Simulation summary

r2SCAN+rVV10 predicts that ScInS₃ [I4₁/amd, No. 141] has a cell volume per atom of 23.1 Å³ per atom.
DFT (r2SCAN) gives La3Pd2Cu9 [Immm] a ρ of 8.28 g cm⁻³, a ΔE vs. competing phases of 59 meV/atom, a cohesion energy of 4.19 eV per atom and a N(EF) of 0.38 per eV per atom.